Formula; Method; Remark; Total activation energy for diffusion along [12̄10] [eV]; Total activation energy for diffusion along [101̄2̄] [eV]; Activation energy in the easiest direction minus the bulk value [eV]; ΔQ + E_seg for the direction of lowest activation energy, with ΔQ = Q_gb − Q_bulk [eV]
B transport along the (101̄1)/[12̄10] symmetric tilt grain boundary in hexagonal close-packed Ru; PBEsol; the same calculation in r2SCAN missed its lab check; 1.19; 2.18; -0.62; -1.17